Crystal & Space group & lab value & Theory & Remark & Result \\
\hline
Dy2SiTe & R-3m & - & r²SCAN & 4f moments left out & net moment 0.00 μB/atom \\
orthorhombic mercury selenide & Cmcm & HgSe (F-43m): density = 8.245 g/cm³ (298 K) & optB86b-vdW & - & density 7.91 g/cm³; energy above competing phases 62 meV/atom \\
tetragonal beryllium arsenide & I$\bar{4}$2d & - & r2SCANh & - & volume 14.7 Å³/atom \\
monoclinic K$_{3}$NCl$_{6}$ & C2/m & - & r²SCAN & - & volume 29.7 Å³/atom \\